Simulation summary

BaSrMgTe3 (space group Cmcm) | r2SCAN+D3(BJ)-ATM | mean electron mass 0.41 electron masses
Ru2Ga3 (space group I4/mmm) | LDA | density of states within about 0.2 eV of the Fermi level 0.445 states/eV per atom